{"compound": "bare monoclinic HfO2(-111)", "system": "ordered monolayer of the carboxylic acid C13H26O2 (R-COOH → RCOO* + H*, R = dodecyl, H* on a surface anion), 2.29 molecules per nm², 1 per cell", "method": "r2SCAN+rVV10 on rev-vdW-DF2 geometries", "remark": "not checked against measurements", "average reaction energy per adsorbate (uncoated surface and gas as reference, negative = favourable) [eV]": -3.71}
{"compound": "pristine molybdenum (110) substrate", "system": "C atom (bonded to 3 H and Hf, and to 2 Mo of the surface) of intact adsorbed HfCp2Me2, coverage 0.89 per nm²", "method": "PBEsol ΔSCF on r2SCAN+rVV10 geometries", "remark": "its lab check passed, but had no case like this; partly dissociated, with a bond stretched by over 18%; at best metastable, as a reacted form is lower", "Fermi-referenced C 1s XPS binding energy calibrated to a single measured peak [eV]": 284.60}
{"compound": "W", "space_group": "Im-3m", "system": "Rh on W's site at the 1/2⟨111⟩ edge dislocation, Burgers vector 1/2⟨111⟩, line along ⟨112⟩, glide plane (110), one defect per 7.7 Å of line", "method": "DFT-PBEsol", "remark": "the same calculation in r2SCAN missed its lab check", "binding energy to the dislocation (positive = attractive) [eV]": 1.48}
{"compound": "BPSG dielectric containing three boron and two phosphorus atoms per 14 silicon atoms (represented by Si28B6P4O75)", "system": "reaction Si-O + NH3 → Si-NH2 + H-O of one molecule with one Si-O bond, at one 1.61 Å bond picked as typical, with the attacked Si bonded to 4 O, and the leaving O to 2 Si at an angle of 150° to the bond, in the product", "method": "r2SCAN+rVV10", "remark": "the glass is a bond-switching model", "net Bader charge of the silicon atom under attack [e]": 3.24, "AIM charge on the departing oxygen atom [e]": -1.49, "Bader charge on the N atom of the molecule [e]": -1.68, "Bader charge q(H) of the transferred atom [e]": 0.68}
{"compound": "the gas-phase reaction AlCl2(Me-amd) → AlCl(Me-amd) + Cl", "system": "Me-amd: N,N'-dimethylacetamidinato", "method": "a collision-limit estimate on ωB97M-V//PBE0-D3(BJ)", "remark": "not checked against measurements; a structure keeps a stray imaginary mode", "upper limit of log10 k∞ (k∞ in s⁻¹) at 200 °C": -41.6, "upper limit of log10 k∞ (k∞ in s⁻¹) at 300 °C": -31.4, "upper limit of log10 k∞ (k∞ in s⁻¹) at 400 °C": -24.2}
{"compound": "near-interfacial V_O in an amorphous Al2O3/InGa3Zn2O8 bilayer, both layers amorphous", "system": "0.7 Å into the amorphous Al2O3 from interface 1, at a site bonded to 3 Al", "method": "DFT-HSE06", "remark": "one site in one model; one charge is only metastable; this method missed its lab check", "+1/0 trap level above the valence band edge of amorphous InGa3Zn2O8 [eV]": 3.34, "CTL (+1/0) depth below the a-InGa3Zn2O8 CBM [eV]": -0.48, "+1/0 trap level above the valence band edge of amorphous Al2O3 [eV]": 3.07, "CTL (+1/0) depth below the a-Al2O3 CBM [eV]": 2.37}
{"compound": "wurtzite-phase Ga0.67Sc0.33N (0001) layer between two grounded N-terminated WN (0001) contacts", "system": "8 cation planes thick, ordered alloy with zigzag chains of the rarer cation, NiAs-type WN strained to fit the film, abrupt single-domain model", "method": "HSE06 band edges on the r2SCAN+rVV10 line-up", "remark": "this method missed its lab check; an electrode reconstructed", "Φn (P pointing away from the interface) [eV]": 3.30, "electron Schottky barrier height with polarization pointing toward the interface [eV]": 2.83, "φBp at the interface where P points from the electrode into the film [eV]": 0.98, "φBp at the interface where P points from the film into the electrode [eV]": 1.45}
{"compound": "F at the coincidence interface of Cu(111) with bcc Ta(110)", "system": "most stable interstitial site, one solute atom per 0.78 nm², matched at 14:10 surface cells, rotated by 10.2°, Ta strained by 3.1% and -2.7%", "method": "DFT-r2SCAN", "remark": "not checked against measurements; an idealized interface, with no sites tried inside the Ta", "segregation energy ΔE_seg from a bulk Cu substitutional site (negative if bound) [eV]": -1.64}
{"compound": "a free-standing (101) film of 8 cation layers cut from polar orthorhombic (Pca21) Hf0.5Zr0.5O2", "system": "polar axis c, Hf and Zr in alternate planes, in-plane lattice relaxed, with areas as cut, with 1 × (OH⁻ added on the positive face and H⁺ added on the negative face) per 37 Å² cell", "method": "r2SCAN on r2SCAN+rVV10 geometries", "remark": "not checked against measurements; rough, as the bare film leaves this phase", "ΔE_rxn per pair of charges added to the faces (clean-slab reference, H2O consumed, exothermic if negative) [eV]": -0.089}
{"compound": "Si at the (11-21)[1-100] symmetric tilt grain boundary in hcp Ru", "system": "substituting for Ru, 2.39 solute atoms per nm²", "method": "LAK + Landauer transport", "remark": "the same calculation in r2SCAN missed its lab check on pure metals' clean boundaries; the solute changed the boundary's structure; may not be converged", "solute contribution to the specific grain boundary resistance [fΩ m²]": 0.149, "specific resistance (resistance × area) [fΩ m²]": 0.546, "average electron reflection coefficient [%]": 46.2, "Landauer–Büttiker conductance per unit area [×10¹⁵ S/m²]": 0.8451}
{"compound": "gas-phase dissociation HfCl3(NHMe)⁺ → HfCl2(NHMe) + Cl⁺", "method": "ωB97M-V//ωB97X-D3(BJ)", "remark": "not checked against measurements", "energy change on dissociation at 0 K [eV]": 9.26}
{"compound": "amorphous SiO2 with a surface concentration of 1.4 free –OH sites/nm²", "system": "etch step (*O)3Si(OH) + HF(g) → (*O)2SiF(OH) + *OH (HF breaking the Si-O back bond), at the Si that starts bonded to O at 1.62, O at 1.63, O at 1.65 and O at 1.66 Å, whose 1.66 Å bond breaks, 1.45 nm² cell", "method": "transition-state theory on r2SCAN+rVV10", "remark": "this method missed its lab check on barriers; one patch of a glass that a learned potential made; one site of one small amorphous model; the surface is metastable, as it has a lower form", "log10 of the reaction rate per free site in s⁻¹ from the gas phase at 1 Torr and 25 °C": -1.6, "log10 of the reaction rate per free site in s⁻¹ from the gas phase at 1 Torr and 250 °C": 0.1, "log10 of the reaction rate per free site in s⁻¹ from the gas phase at 1 Torr and 600 °C": 1.0, "log10 k (k in s⁻¹, reaction from the adsorbed state, 25 °C)": 1.4, "log10 k (k in s⁻¹, reaction from the adsorbed state, 250 °C)": 5.9, "log10 k (k in s⁻¹, reaction from the adsorbed state, 600 °C)": 8.2}
{"compound": "diamond cubic Si", "space_group": "Fd-3m", "system": "C on Si's site next to Zn on Si's site, net spin 2 μB at charge 0 and 1 μB at charge -1", "method": "HISS", "remark": "the spin is unsure; such values missed their lab check", "spectral width of the emission at T = 0 K (e⁻ capture, initial q = 0) [eV]": 0.18, "emission linewidth at 0 K for hole capture by the -1 charge state [eV]": 0.16}
{"compound": "H2O2-mediated Zr–O bond scission in the ZrO2 model cluster ZrF3-OZr(OH)3 in water without cleavage of the etchant's O–O bond", "system": "3 further explicit waters, etchant at 1 mol/L, a path on which the metal first binds the new group", "method": "PBE0-D3(BJ)/SMD//B3LYP-D4", "remark": "this method missed its lab check; includes the metal's uptake of water; the metal may hold too few waters; forms with a further bridge, which can be much lower, were left out", "ΔG‡ of TS4 measured from the separated reactants at 25 °C (step with 2 H transfers) [kJ mol⁻¹]": -45.1, "Gibbs energy of the fourth intermediate relative to the separated reactants (with the bond whole and a new group other than water on the metal, 25 °C) [kJ/mol]": -48.0, "free energy of TS5 (Zr-O bond breaking) at 25 °C with respect to the separated reactants [kJ mol⁻¹]": -43.5, "relative Gibbs energy of the post-reaction complex (25 °C, separated reactants as zero) [kJ mol⁻¹]": -74.1}
{"compound": "m-ZrO2", "system": "substitutional S impurity at the O site (S_O), charge +2, on the O site with 3 Zr at 2.05 to 2.16 Å, atom: S with 1 O at 1.70 Å and 4 Zr at 2.52 to 3.33 Å, part of the defect", "method": "DFT-r2SCAN", "ground-state Bader charge of S [e]": -0.11}
{"compound": "amorphous oxide with a metal composition of In:Ga:Zn = 1:3:6", "system": "O atom (neighbours Zn at 1.97 Å (which has 4 O), Zn at 2.01 Å (5 O), Zn at 2.05 Å (5 O), In at 2.10 Å (6 O)), defect-free, quenched sample 1, 1 eV broadening, energy scale calibrated to ZnO's measured peak", "method": "LAK with a full core hole on r2SCAN geometries", "remark": "not checked against measurements; a learned potential made the glass", "O K-edge XANES peak height (absolute cross section, peak 1 of 3) [Mb]": 0.98, "maximum cross-section σ_max of O K-edge absorption peak 2 of 3 [Mb]": 0.71, "O K-edge absorption cross section at the 3rd of 3 peaks [Mb]": 0.43}